Computed values

ZrGe5N8 (R-3m), neutral N interstitial, 28-atom cell by LAK => total spin magnetic moment of the cell 1 μB, highest spin moment of any atom 0.374 μB
YScInN3 (Imm2), Ge substituting for In, 1 in 5 by DFT (LDA) (remark: doubtful) => total spin magnetic moment of the cell 0.407 μB, highest spin moment of any atom 0.092 μB
Ga3B2As5 (Cm), neutral B self-interstitial, 30-atom cell by DFT (LDA) (remark: doubtful: the moment doesn't fit the electron count, so bands are partly filled on this k-mesh) => total spin magnetic moment of the cell 0.709 μB, highest spin moment of any atom 0.271 μB
GaBSb2 (P-4m2), neutral B interstitial, 32-atom cell by DFT-HSE06 => total spin magnetic moment of the cell 0.999 μB, highest spin moment of any atom 0.136 μB